Calculated properties

With DFT-r2SCAN, we obtain for WPd2Au [No. 123] a mean Bader atomic volume of tungsten of 14.2 Å3, a mean Bader atomic volume of palladium of 15.3 Å3 and a mean Bader atomic volume of gold of 17.7 Å3.
Calculations on CaLaCu2 [Amm2] with DFT-r2SCAN yield a mean Bader atomic volume of calcium of 15.8 Å3, a mean Bader atomic volume of lanthanum of 27.3 Å3 and a mean Bader atomic volume of copper of 27.1 Å3.
Calculations on C18H20N6O10 [C2] with r2SCAN+rVV10 yield a mean Bader atomic volume of carbon of 9.2 Å3, a mean Bader atomic volume of hydrogen of 4.2 Å3, a mean Bader atomic volume of oxygen of 16.4 Å3 and a mean Bader atomic volume of nitrogen of 10.6 Å3.
With r2SCAN+rVV10, we obtain for YAgBr4 [No. 12] a mean Bader atomic volume of silver of 20.3 Å3, a mean Bader atomic volume of yttrium of 14.7 Å3 and a mean Bader atomic volume of bromine of 36.4 Å3.